First-principles data

We ran GFN1-xTB (tight binding) on willemite-II trisilicon tetranitride ((001) plane strained biaxially by +1.5%) and found that its energy relative to the unstrained cell is 4.364 meV/atom and its mean in-plane stress, positive in tension is 4.455 GPa.